{"compound": "LaPd2Pb (110) surface", "space_group": "Fm-3m, no. 225", "method": "r2SCAN meta-GGA", "vacuum work function [eV]": 2.87}